Crystal	Space group	Theory	N(E) within ~0.2 eV of E_F [states/eV per atom]	Isotropic shear modulus μ (Hill approximation) [GPa]	Young's modulus E in the Hill approximation [GPa]	Hill-averaged Poisson ratio	Longitudinal wave velocity of the polycrystalline aggregate [km/s]	Polycrystalline shear wave velocity [km/s]
RhGeO4	Cmmm	PBEsol	0.480	109.4	285.9	0.307	7.660	4.045